First-principles data

Calculations on the SiGe (87.5% Ge)/Ge heterojunction, (001) orientation, at the in-plane lattice constant of Si$_{0.25}$Ge$_{0.75}$ with HSE06+SOC yield an electron barrier from the first layer into the second of -0.024 eV, a hole barrier from the first layer into the second of -0.128 eV, a calculated first layer's gap of 0.856 eV and a calculated second layer's gap of 0.704 eV. Calculations on the InP/InAlAs (43.75% In) heterojunction, (001) orientation, at the in-plane lattice constant of InP with HSE06+SOC yield an electron barrier from the first layer into the second of 0.310 eV, a hole barrier from the first layer into the second of -0.167 eV, a calculated first layer's gap of 1.384 eV and a calculated second layer's gap of 1.528 eV. With HSE06+SOC, we obtain for the ZnO/MgZnO (25% Mg) heterojunction, (10−10) orientation, at the in-plane lattice constant of GaN an electron barrier from the first layer into the second of 0.321 eV, a calculated first layer's gap of 2.475 eV and a calculated second layer's gap of 3.029 eV. Calculations on the GaSb/In$_{0.5}$Al$_{0.5}$As$_{0.5625}$Sb$_{0.4375}$ heterojunction, (001) orientation, at the in-plane lattice constant of GaSb with HSE06+SOC yield an electron barrier from the first layer into the second of -0.091 eV, a hole barrier from the first layer into the second of 0.492 eV, a calculated first layer's gap of 0.589 eV and a calculated second layer's gap of 0.990 eV. Calculations on the β-(Al0.125Ga0.875)2O3/β-Al1.25In0.25Ga0.5O3 heterojunction, (−201) orientation, at the in-plane lattice constant of β-(Al0.125Ga0.875)2O3 with a dielectric-dependent hybrid+SOC yield an electron barrier from the first layer into the second of 0.602 eV, a calculated first layer's gap of 5.306 eV and a calculated second layer's gap of 5.991 eV. With HSE06+SOC, we obtain for the MgSeTe (25% Te)/ZnSeTe (31.25% Te) heterojunction, (001) orientation, at the in-plane lattice constant of InP an electron barrier from the first layer into the second of -0.401 eV, a hole barrier from the first layer into the second of -0.649 eV, a calculated first layer's gap of 2.836 eV and a calculated second layer's gap of 1.786 eV. Calculations on the Al$_{0.5625}$Ga$_{0.4375}$As$_{0.25}$Sb$_{0.75}$/In$_{0.0625}$Al$_{0.9375}$As$_{0.375}$Sb$_{0.625}$ heterojunction, (001) orientation, at the in-plane lattice constant of GaSb with HSE06+SOC yield an electron barrier from the first layer into the second of -0.049 eV, a hole barrier from the first layer into the second of 0.252 eV, a calculated first layer's gap of 1.169 eV and a calculated second layer's gap of 1.371 eV. With HSE06+SOC, we obtain for the InAsP (56.25% P)/In$_{0.625}$Al$_{0.375}$As$_{0.625}$P$_{0.375}$ heterojunction, (001) orientation, at the in-plane lattice constant of InP an electron barrier from the first layer into the second of 0.411 eV, a hole barrier from the first layer into the second of 0.164 eV, a calculated first layer's gap of 0.896 eV and a calculated second layer's gap of 1.472 eV. Calculations on β-Al0.75In0.5Ga0.75O3/β-Al1.25In0.5Ga0.25O3 on β-Al0.75In0.5Ga0.75O3(−201) with a dielectric-dependent hybrid+SOC yield an electron barrier from the first layer into the second of 0.382 eV, a calculated first layer's gap of 4.957 eV and a calculated second layer's gap of 5.556 eV. Calculations on Al0.75Ga0.25Sb/In0.9375Ga0.0625As0.9375Sb0.0625 on GaSb(001) with HSE06+SOC yield an electron barrier from the first layer into the second of -1.401 eV, a hole barrier from the first layer into the second of 0.224 eV, a calculated first layer's gap of 1.350 eV and a calculated second layer's gap of 0.173 eV. Calculations on ZnO/Mg0.3125Cd0.1875Zn0.5O on ZnO(0001) with HSE06+SOC yield an electron barrier from the first layer into the second of -0.059 eV, a calculated first layer's gap of 2.472 eV and a calculated second layer's gap of 2.675 eV. Calculations on the β-Al$_{0.75}$In$_{0.25}$GaO$_3$/β-(Al$_{0.125}$Ga$_{0.875}$)$_2$O$_3$ heterojunction, (010) orientation, at the in-plane lattice constant of β-Ga$_2$O$_3$ with a dielectric-dependent hybrid+SOC yield an electron barrier from the first layer into the second of -0.256 eV, a calculated first layer's gap of 5.541 eV and a calculated second layer's gap of 5.240 eV. Calculations on KTa0.25Nb0.75O3/PbSnO3 on PbSnO3(001) with a dielectric-dependent hybrid+SOC (remark: this method failed a lab check: barrier for electrons) yield an electron barrier from the first layer into the second of 0.463 eV. Calculations on the LaScO$_3$/KTaO$_3$ heterojunction, (001) orientation, at the in-plane lattice constant of LaAl$_{0.5}$Lu$_{0.5}$O$_3$ with a dielectric-dependent hybrid+SOC (remark: this method failed a lab check: barrier for electrons) yield an electron barrier from the first layer into the second of -2.546 eV. Calculations on Al0.3125Ga0.6875As0.75Sb0.25/In0.1875Al0.75Ga0.0625As on InP(001) with HSE06+SOC yield an electron barrier from the first layer into the second of 0.185 eV, a hole barrier from the first layer into the second of 0.481 eV, a calculated first layer's gap of 1.049 eV and a calculated second layer's gap of 1.716 eV. Calculations on In0.5625Al0.4375As/In0.8125Ga0.1875As0.1875P0.8125 on InP(110) with HSE06+SOC yield an electron barrier from the first layer into the second of -0.247 eV, a hole barrier from the first layer into the second of 0.113 eV, a calculated first layer's gap of 1.299 eV and a calculated second layer's gap of 1.165 eV. Calculations on the β-(Al0.25Ga0.75)2O3/β-AlGaO3 heterojunction, (001) orientation, at the in-plane lattice constant of β-(Al0.25Ga0.75)2O3 with a dielectric-dependent hybrid+SOC yield an electron barrier from the first layer into the second of 0.512 eV, a calculated first layer's gap of 5.547 eV and a calculated second layer's gap of 6.190 eV. With HSE06+SOC, we obtain for the InAsP (56.25% P)/AlGaSb (68.75% Al) heterojunction, (001) orientation, at the in-plane lattice constant of GaSb an electron barrier from the first layer into the second of 1.139 eV, a hole barrier from the first layer into the second of -0.448 eV, a calculated first layer's gap of 0.645 eV and a calculated second layer's gap of 1.335 eV. Calculations on the Al$_{0.5625}$Ga$_{0.4375}$As$_{0.375}$Sb$_{0.625}$/AlGaSb (43.75% Al) heterojunction, (110) orientation, at the in-plane lattice constant of GaSb with HSE06+SOC yield an electron barrier from the first layer into the second of 0.331 eV, a hole barrier from the first layer into the second of -0.197 eV, a calculated first layer's gap of 0.973 eV and a calculated second layer's gap of 1.107 eV. With HSE06+SOC, we obtain for Hg0.5Mg0.5S/Cd0.125Mg0.875S on InP(001) an electron barrier from the first layer into the second of 1.264 eV, a hole barrier from the first layer into the second of 0.609 eV, a calculated first layer's gap of 1.959 eV and a calculated second layer's gap of 3.832 eV. Calculations on the AlGaN (18.75% Al)/AlGaN (56.25% Al) heterojunction, (0001) orientation, at the in-plane lattice constant of GaN with HSE06+SOC yield an electron barrier from the first layer into the second of 0.448 eV, a calculated first layer's gap of 3.572 eV and a calculated second layer's gap of 4.217 eV. With HSE06+SOC, we obtain for the GaAs/AlAsP (43.75% P) heterojunction, (001) orientation, at the in-plane lattice constant of GaAs an electron barrier from the first layer into the second of -0.121 eV, a hole barrier from the first layer into the second of 0.730 eV, a calculated first layer's gap of 1.304 eV and a calculated second layer's gap of 1.914 eV. Calculations on the CdMgS (12.5% Cd)/MgSSe (6.25% Se) heterojunction, (001) orientation, at the in-plane lattice constant of GaAs with HSE06+SOC yield an electron barrier from the first layer into the second of 0.265 eV, a hole barrier from the first layer into the second of 0.033 eV, a calculated first layer's gap of 4.050 eV and a calculated second layer's gap of 4.348 eV. With HSE06+SOC, we obtain for the GaAsP (56.25% P)/In$_{0.0625}$Al$_{0.875}$Ga$_{0.0625}$P heterojunction, (110) orientation, at the in-plane lattice constant of AlP$_{0.875}$Sb$_{0.125}$ an electron barrier from the first layer into the second of -0.535 eV, a hole barrier from the first layer into the second of 0.713 eV, a calculated first layer's gap of 1.999 eV and a calculated second layer's gap of 2.178 eV.